Q: What does r2SCAN meta-GGA give for a (001)-oriented surface of Nb4NiP (niobium nickel phosphide) in P4/mcc (terminated by half a layer of NiP, with 4 Nb beneath)?
A: The perpendicular relaxation of the outermost nickel atoms away from the slab's central plane is -0.07 Å and the perpendicular relaxation of the outermost phosphorus atoms away from the slab's central plane is -0.13 Å.

Task: estimate the r2SCAN meta-GGA result for a (101)-oriented surface of K3LiSi4 (potassium lithium silicide) in Pnma (terminated by 2 K, with K beneath).
Answer: perpendicular relaxation of the outermost potassium atoms away from the slab's central plane -0.52 Å

Q: What does r2SCAN meta-GGA give for a (110)-oriented surface of Ba3SrIr2O9 (barium strontium iridium oxide) in C2/c (terminated by half a layer of Ba2Sr2, with O beneath)?
A: The perpendicular relaxation of the outermost barium atoms away from the slab's central plane is -0.35 Å and the perpendicular relaxation of the outermost strontium atoms away from the slab's central plane is -0.13 Å.

Task: estimate the r2SCAN+rVV10 result for the (20-1) surface of Ta2Te3 in C2/m (ending in Te over Te and Te).
Answer: perpendicular relaxation of the outermost tellurium atoms away from the slab's central plane -0.01 Å

Task: estimate the r2SCAN meta-GGA result for a (010)-oriented surface of Sc2Mo3Si4 (scandium molybdenum silicide) in Pnma (Si-terminated, with Sc beneath).
Answer: perpendicular relaxation of the outermost silicon atoms away from the slab's central plane 0.03 Å

Task: estimate the r2SCAN+rVV10 result for a (10-17)-oriented surface of SrCaSe2 (strontium calcium selenide) in R-3m (terminated by half a layer of Ca, with Se beneath).
Answer: perpendicular relaxation of the outermost calcium atoms away from the slab's central plane -0.23 Å

Task: estimate the r2SCAN meta-GGA result for a (100)-oriented surface of Co2VSi (cobalt vanadium silicide) in Fm-3m (terminated by half a layer of Co, with VSi beneath).
Answer: perpendicular relaxation of the outermost cobalt atoms away from the slab's central plane -0.24 Å

Task: estimate the r2SCAN+rVV10 result for a (101)-oriented surface of HgBeTe2 (mercury beryllium telluride) in I-42d (terminated by half a layer of Te, with Hg beneath).
Answer: perpendicular relaxation of the outermost tellurium atoms away from the slab's central plane 0.02 Å

Task: estimate the r2SCAN meta-GGA result for yttrium oxide fluoride(111) in P21/c (F-terminated, with O beneath).
Answer: perpendicular relaxation of the outermost fluorine atoms away from the slab's central plane -0.15 Å

Task: estimate the r2SCAN meta-GGA result for a (001)-oriented surface of Co-Al compound Co5Al6 in Immm (Co-terminated, with CoAl2 beneath).
Answer: perpendicular relaxation of the outermost cobalt atoms away from the slab's central plane -0.05 Å

Q: What does r2SCAN+rVV10 give for the (001) surface of YAgTe2 in P-421m (ending in 2 Te over Y)?
A: The perpendicular relaxation of the outermost tellurium atoms away from the slab's central plane is 0.12 Å.

Task: estimate the r2SCAN+rVV10 result for SbTeSe(100) in C2/m (Te-terminated, with Se beneath).
Answer: perpendicular relaxation of the outermost tellurium atoms away from the slab's central plane -0.46 Å